Computed values

* Si4O5N2 on a Si(001) substrate, Si dangling bond (backed by three Si, a model of the Pb1 centre) with added Cl near the interface, distance from interface 2 into the Si: 1.1 Å: HSE06 (remark: one site in one model; shallow levels aren't counted; a lower structure may be missing) equilibrium charge state for any Fermi level position in the Si gap 0.00 e
* stepped 4H-SiC(000-1) surface with bilayer steps, H-terminated except at the reaction site, reaction SiCl2(g) + CH3* → CH2(SiHCl2)* (insertion in a surface bond) at a surface Si atom at a step's edge, neighbouring Si capped by H, 2.62 nm² simulation cell: r²SCAN+rVV10 (remark: not checked against measurements) energy barrier measured from the adsorbed state 2.04 eV, transition-state energy relative to the separated reactants 1.33 eV, activation energy of the reverse reaction 3.29 eV, energetic span of the reaction path (largest rise from any state to a later one) 2.04 eV
* initially bare bixbyite In2O3(111), after replacing 10.1 O per nm² by S, 1.78 nm² cell: r²SCAN+rVV10 (remark: a rebuilt layer, which a real surface needn't reach) valence band maximum of the slab's upper half relative to vacuum -6.71 eV, lowest unoccupied eigenvalue of the upper half of the slab, aligned to the vacuum level -4.61 eV
* gas-phase ion-pair formation e⁻ + iBu → C3H6⁺ + CH3⁻ + e⁻, parent molecule: isobutyl radical: CCSD(T)//ωB97X-D3(BJ) (remark: not checked against measurements) 0 K thermochemical threshold energy 10.53 eV
* the gas-phase dissociative electron attachment e⁻ + Ga(iPr) → Ga⁻ + iPr: PBE0-D3(BJ)//ωB97X-D3(BJ) (remark: not checked against measurements; an atom's spin-orbit lowering may be too small) 0 K thermochemical threshold energy 1.80 eV
* SnZn5La2 (space group Cmcm, orthorhombic), crystal structure from r2SCAN, cell edges a, c, b in order of increasing length: r²SCAN + spin-orbit coupling ρ₀λ product along a (constant mean free path approximation) 17.9 ×10⁻¹⁶ Ω m², resistivity–mean free path product for transport along b, constant-λ approximation 48.2 ×10⁻¹⁶ Ω m², (ρ₀λ)_c, constant mean free path 30.9 ×10⁻¹⁶ Ω m², ratio λ/⟨σ⟩ of mean free path to direction-averaged conductivity (constant λ) 27.6 ×10⁻¹⁶ Ω m²
* NiSi (space group Pnma, orthorhombic), vacancy on the nickel sublattice: RPBE (remark: the same calculation in r2SCAN missed its lab check on diffusion in compounds; a lower path may exist) a-axis diffusion barrier 2.25 eV, Ea for diffusion ∥ a, including the formation energy, stoichiometric material at 300 °C 3.47 eV, migration energy Em (∥ b) 1.82 eV, activation energy for diffusion along b (formation + migration), stoichiometric crystal at 300 °C 3.05 eV, migration energy Em (∥ c) 2.25 eV, activation energy for diffusion along c (formation + migration), stoichiometric crystal at 300 °C 3.47 eV
* wurtzite AlN with Hf on 4.17% of the cation sites and C on 4.17% of the anion sites, stress-free, one quasi-random Al46Hf2C2N46 cell, single domain: PBEsol (remark: the same calculation in r2SCAN+rVV10 missed its lab check) piezoelectric coefficient d33 8.5 pm/V, piezoelectric coefficient d31 -3.3 pm/V, piezoelectric coefficient d15 -2.7 pm/V, film piezoelectric modulus d33,f under substrate clamping, along c 6.35 pm/V